Computed values

When B5O9Y (space group P21/c) is calculated with r²SCAN, the bulk elastic modulus is 94 GPa.

When CaZn (space group Cmcm) is calculated with r²SCAN, the bulk elastic modulus is 35 GPa.

We ran r²SCAN on LiAlSi (space group F-43m) and found that its bulk elastic modulus is 67 GPa.

When Rh3Sn (space group P63/mmc) is calculated with r²SCAN, the bulk elastic modulus is 223 GPa.

We ran r²SCAN on Li2Mg3Si2 (space group R-3m) and found that its bulk elastic modulus is 51 GPa.

When Ti2Pd2Au (space group Cmcm) is calculated with r²SCAN, the bulk elastic modulus is 167 GPa.

We ran r²SCAN+U on Cr3Fe2MgO8 (space group R3m) and found that its bulk elastic modulus is 186 GPa.

When CuInS4Si (space group I-4) is calculated with r²SCAN, the bulk elastic modulus is 47 GPa.

We ran r²SCAN+rVV10 on ordered CdSe0.25S0.75 (space group Pmn21) and found that its bulk elastic modulus is 61 GPa.

When IrNa3O6Sc2 (space group C2/m) is calculated with r²SCAN, the bulk elastic modulus is 119 GPa.

When cubic perovskite Cl3KSn is calculated with r²SCAN+rVV10, the bulk elastic modulus is 26 GPa.

We ran r²SCAN+rVV10 on orthorhombic LiMgN and found that its bulk elastic modulus is 105 GPa.